When FeNi4Pt4 intermetallic [I4/mmm] is calculated with EAM (force field), the incompressibility is 201 GPa.